Simulation summary

compound  system  functional  remark  result
amorphous InGaZnO4 with a low mass density of 4.75 g cm⁻³  In atom (bonded to 5 O; to 6 O without the defect; 2.33 Å from the defect) at an O vacancy holding two H (charge +2; as one H on metal and a hydroxyl; the missing O was bonded to 2 In and 1 Ga; nearest metals Ga at 1.7 Å, In at 2.0 Å, In at 2.3 Å, In at 3.6 Å and Zn at 4.6 Å)  r2SCAN  not checked against measurements; a learned potential made the glass; without the cell's charged background, about 0.2 eV higher per unit of positive charge; with the core hole its sign may differ  In 1s BE shift (initial state only) vs. mean In BE of the defect-free film 0.52 eV; initial-state ΔBE(In 1s) vs. the same atom without the defect 0.64 eV
densified a-SiO2  one CH4 molecule, saddle point at a single cell's diffusion bottleneck, in an Si10O10 ring, centered 2.04 Å from the closest atom of the guest-free glass, closest contact d(H–O) = 2.18 Å  r2SCAN+rVV10  the glass is a bond-switching model  atoms-in-molecules (AIM) net molecular charge 0.01 e; length of the molecule's longest bond 1.084 Å; maximum atomic displacement of the glass 0.57 Å; distortion energy of the glass matrix 1.02 eV
amorphous In-Ga-Zn oxide (In:Ga:Zn = 4:2:3)  In atom (bonded to 6 O at 2.13 to 2.28 Å), defect-free, quenched sample 1  HSE06 on r2SCAN geometries  such values missed their lab check, which had only other elements; a learned potential made the glass  QCC C_Q for In-115 -128 MHz
Mg + Cl system (two neutral atoms in free space)  lowest electronic state found, relative to the separated-atom limit  scalar-relativistic MP2  not checked against measurements  V(r = 0.9 Å) 81.02 eV; V(r = 1 Å) 56.31 eV; V(r = 1.1 Å) 39.36 eV; V(r = 1.2 Å) 26.69 eV; V(r = 1.3 Å) 17.07 eV; V(r = 1.4 Å) 10.04 eV
SrTiO3 (perovskite, 4 f.u.) with 1 Bi-for-Sr and 1 Li-for-Sr substitutions  lowest-energy ordering sampled, stress-free Pm structure  r2SCAN+rVV10  not checked against measurements  effective number of neighbours coordinating lithium 4.2; maximum displacement of lithium atoms from their ideal sites 0.78 Å; mean distance between bismuth and its coordinating neighbours 2.395 Å; shortest bond distance involving bismuth 2.246 Å; effective number of neighbours coordinating bismuth 6.5; maximum displacement of bismuth atoms from their ideal sites 0.52 Å
H interstitial in 2:1:1 (In:Ga:Zn) amorphous In-Ga-Zn oxide  realization no. 7 of the 171-atom cell, electron chemical potential at the CBM, atomic reference ½H2  r2SCAN  a learned potential made the glass; not checked against measurements; includes a lasting rearrangement of the glass  defect formation energy at the lowest-energy site (q = -1, OH beside two trapped electrons) -0.10 eV
gas-phase dissociation ZrCp(NH2)3⁺ → ZrCp(NH2)2⁺ + NH2  -  ωB97M-V//ωB97X-D3(BJ)  not checked against measurements  fragmentation energy at 0 K 1.80 eV
half-cell reaction [SnCl3(OH)2(H2O)]⁻ + 2 H⁺ + 2 e⁻ ⇌ [SnCl3]⁻ + 3 H2O (aqueous)  -  LC-ωPBE-D3(BJ)/SMD//B3LYP-D4 with no outer waters  the same calculation in ωB97M-V/SMD missed its lab check; the method's mean absolute error on like measurements is 0.44 V  standard electrode potential vs SHE 0.39 V
ClF3 on unpassivated, bare Co(0001)  coverage 1.19 per nm², reacted: split into Cl (on Co) and 3 × F (on Co), 3 Cl-F bonds opened  r2SCAN+rVV10  -  d_min(Cl_ads-Co_surf) 2.28 Å; d_min(F_ads-Co_surf) 1.97 Å
Pca2₁ HfO2 with 6.25% Sn on the cation sites  zero pressure, single Hf30Sn2O64 SQS realization, uniform (no nucleation or domain walls) switching through the tetragonal phase  PBEsol  not checked against measurements  energy barrier for polarization reversal 78.0 meV per formula unit; energy difference between the reversed and initial states at fixed dopant positions 0.6 meV per formula unit; spontaneous polarization Ps (half the switched charge along c) 52.9 μC/cm²
gaseous WH2F2  name: difluorodihydridotungsten  ωB97M-V without VV10//ωB97X-D3(BJ)  a ground state's spin is unsure  molecular dipole moment 0.09 D
diamond cubic Si  Ga-vacancy complex, charge 0, spin 1/2, about Cs symmetry, nucleus: Si with 4 Si at 2.36 Å, 5.92 Å from the atom with the most spin  DD-PBE0 on HSE06 geometries  the isotropic part lacks core polarization  ²⁹Si isotropic hyperfine coupling constant -11.0 MHz; anisotropic part b of the silicon-29 hyperfine interaction (where A∥ = a + 2b) -1.55 MHz